Computed values

## Cr2ZnO4 [Fd-3m]
DFT (LDA) results
elastic constant C33: 284 GPa
elastic constant C44: 57.3 GPa
elastic constant C66: 57.3 GPa